Calculated properties

* Sr2CuO2ClI (I4mm, no. 107): r²SCAN ΔEf -2.20 eV/atom
* Ge6Se5Te (C2/m, no. 12), under uniaxial strain of -1.5% in the [100] direction: LDA calculated bandgap 0.00 eV